| formula | space group | system | theory | remark | result |
|---|---|---|---|---|---|
| NbAu2 | P6/mmm | -3% biaxial strain in the (11-20) plane | vdW-DF3-opt2 | - | density of states within about 0.2 eV of the Fermi level 0.320 states/eV per atom |
| B2PAs | R3m | biaxial ε∥ = -2.4%, (10-10) plane | r2SCAN-L | - | electron effective mass 0.32 electron masses |
| yttrium(III) sulfide | Fddd | +2% equibiaxial strain in (001), other strain components zero | DFT (r2SCAN) | - | hole mass (harmonic mean over directions) 0.646 m_e; energy relative to the unstrained cell 7.356 meV/atom; mean in-plane stress, positive in tension 2.257 GPa |
| In3Al3P4As2 | P3m1 | +1% biaxial strain in the (0001) plane | PET-OMat-S (machine-learned potential) | - | energy relative to the unstrained cell 2.099 meV/atom; mean in-plane stress, positive in tension 1.357 GPa |
| BaNbAs2 | R-3m | - | DFT (PBEsol) | - | density of states within about 0.2 eV of the Fermi level 0.646 states/eV per atom; mean Fermi velocity 3.480 10⁵ m/s; shear modulus (Hill average) 42.81 GPa; Young's modulus (Hill average) 108.9 GPa; elastic constant C11 124.4 GPa; elastic constant C12 38.05 GPa |
| Zr4InBi | Cmmm | - | MACE-MPA-0 (machine-learned potential) | - | bulk modulus 97 GPa |
| CsKMg2BiSb | Aem2 | - | DFT (PBEsol) | - | formation energy -0.5 eV per atom |
| Hf4Fe3Pt | Pmmm | FM state | DFT (PBEsol) | - | magnetic moment 0.2 μB per atom |
| C7H3F2N | P21/m | P = 1.5 GPa | r2SCAN+D3(BJ) | - | electron effective mass 2.12 electron masses |
| Fe2Ru9Pd | P4/mmm | - | PET-OMat-S (machine-learned potential) | - | formation energy 0.2 eV per atom |
| MnRhBi3 | Cmmm | - | DFT-LDA | - | density of states within about 0.2 eV of the Fermi level 0.560 states/eV per atom; spin polarisation near the Fermi level -1.43 %; largest spin moment on one atom 4.194 μB |
| Rh7Al | Fm-3m | biaxial ε∥ = -1.5%, (001) plane | DFT (PBEsol) | - | density of states within about 0.2 eV of the Fermi level 0.948 states/eV per atom; energy relative to the unstrained cell 8.674 meV/atom; mean in-plane stress, positive in tension -6.821 GPa |
| Hf2Pt2Co2ZnGa | P-4m2 | P = 3 GPa | DFT (r2SCAN) | - | magnetic moment 0.4 μB per atom |
| Cd2Mn2SeTe3 | P3m1 | - | DFT (r2SCAN) | - | hole mass (harmonic mean over directions) 0.289 m_e; largest spin moment on one atom 4.483 μB |
| Rh2Al3 | I4/mmm | - | AM05 | doubtful: it includes the strain energy of another functional's geometry | formation energy -0.9 eV per atom |
| ZrTl2Ga | I4/mmm | - | DFT (PBEsol) | - | volume 21 Å³ per atom |
| Rh2MnIn | P4/mmm | - | DFT-LDA | - | density of states within about 0.2 eV of the Fermi level 0.721 states/eV per atom; mean Fermi velocity 2.261 10⁵ m/s; spin polarisation near the Fermi level 69.84 %; largest spin moment on one atom 3.568 μB |
| Pb4SbAsBr2 | I-4m2 | biaxial ε∥ = +3%, (001) plane | DFT (r2SCAN) | - | lattice constant a 6.524 Å; lattice constant c 12.95 Å; density 7.143 g/cm³; mean distance to the nearest neighbour 3.007 Å; shortest distance from As to its first shell of neighbours 2.820 Å; longest distance from As to its first shell of neighbours 3.270 Å |
| BaSbO3 | C2/m | - | hybrid DFT (HSE06) | - | volume 15 Å³ per atom |
| La4PdPt3Si4 | C2 | +2% biaxial strain in the (001) plane, other dimensions held | mBEEF | - | density of states within about 0.4 eV of the Fermi level 0.608 states/eV per atom |
| Zr3IrPdIn3 | P-6 | - | DFT (PBEsol) | - | density of states within about 0.2 eV of the Fermi level 0.446 states/eV per atom |
| As2Ga2S3Te3 | R3m | biaxial ε∥ = +0.5%, (0001) plane | r2SCAN+rVV10 | - | volume 23 Å³ per atom |
| TiWCo5Pt | Pmm2 | - | hybrid DFT (HSE06) | - | computed band gap 0.0 eV |
| Mg2Ga2Te2Se3 | P-3m1 | - | optPBE-vdW | - | computed band gap 0.0 eV |